Computed values

ZrTiPd2, slab cut parallel to the (110) plane, about 13 Å thick (on the ordered crystal's own axes), with Pt for the outermost Pd; v2-sregTM; work function 3.95 eV
RuAl2 (#70), Co on the Al site, 1 in 16; DFT-PBEsol; net spin moment of the cell 2 μB; largest spin moment on one atom 1.347 μB
MnHfF6 (#225), Ta on the Hf site, 1 in 4; DFT (r2SCAN); lattice constant a 8.198 Å; mean distance from the doped site to its 6 nearest neighbours 1.986 Å; change in volume per atom -0.422 %
Ti5NbC2As2 (#38); DFT (r2SCAN); mean distance from Ti to its 2 nearest neighbours 2.151 Å
Ca2Ir4InGe3 (#115); r²SCAN-L; density of states within about 0.4 eV of the Fermi level 0.425 states/eV per atom
SrRuGe3 (#194); r²SCAN+rVV10 (remark: doubtful); density of states within about 0.2 eV of the Fermi level 0.318 states/eV per atom
TeO2 (#46), N on the O site (site 2 of 3), 1 in 32; hybrid DFT (HSE06); calculated widest gap near the Fermi level 2.032 eV; calculated gap between filled and empty levels 1.145 eV; net spin moment of the cell 1 μB; largest spin moment on one atom 0.207 μB; vs expt.: undoped TeO2 (amorphous): optical gap 3.44 eV
CuAuO2 (P63/mmc), (10-10) surface, 5.2 Å film; hybrid DFT (HSE06); magnetic moment 0.10 μB per atom
Zr2RuGa8 (#123), neutral vacant Ru site, 44-atom cell; DFT (r2SCAN); density of states within about 0.4 eV of the Fermi level 0.362 states/eV per atom
In4S3Se3 (#5), P on the Se site (site 2 of 2), 1 in 9; DFT-PBEsol; density of states within about 0.4 eV of the Fermi level 0.413 states/eV per atom
Co3Pt4Ni2 (#12), (001) facet, 15.0 Å film; hybrid DFT (HSE06); magnetic moment 1.11 μB per atom
IrSbP (P21/c); PET-OMat-S (machine-learned potential); volume 19.0 Å³ per atom